First-principles data

In₂Ga₂SbAs₃ (space group R3m) by r²SCAN (remark: without LO-TO splitting) => maximum zone-center phonon frequency (no LO-TO splitting) 256 cm⁻¹